tetragonal Zn3Sc2Os in P4/mmm, using the Mg3Sc2Os cell parameters
functional: DFT (r2SCAN)
density of states within about 0.2 eV of the Fermi energy: 0.375 states/eV per atom

Mn2InSbO6 in R3
functional: DFT (r2SCAN)
remark: not the ground state
net magnetic moment μ: 1.00 μB per atom